{"compound": "C3 Ge5 Si2", "space_group": "#160", "system": "strained +1.2% in shear between [0001] and [11-20]", "method": "PET-OMat-S (machine-learned potential)", "ΔE vs. the undeformed cell [meV/atom]": 0.337, "shearing stress (τ) [GPa]": 0.618}
{"compound": "yttrium scandium gallium nitride Y3Sc4GaN8", "space_group": "#47", "system": "uniaxially strained by -2% along [100]", "method": "PET-MAD-S 1.6 (machine-learned potential)", "ΔE vs. the undeformed cell [meV/atom]": 5.055, "axial stress under uniaxial loading (tensile positive) [GPa]": -6.590}
{"compound": "Ge1 O8 Si3", "space_group": "#81", "system": "uniaxially strained by +3% along [100]", "method": "GGA-PBEsol", "ΔE vs. the undeformed cell [meV/atom]": 1.956, "axial stress under uniaxial loading (tensile positive) [GPa]": 1.776}
{"compound": "barium tin oxide BaSnO3", "space_group": "#74", "system": "[001] axis strained by +1.6%, remaining dimensions unchanged", "method": "PET-MAD-S 1.6+D3(BJ) (machine-learned potential)", "remark": "doubtful", "ΔE vs. the undeformed cell [meV/atom]": 3.166, "axial stress under uniaxial loading (tensile positive) [GPa]": 4.479}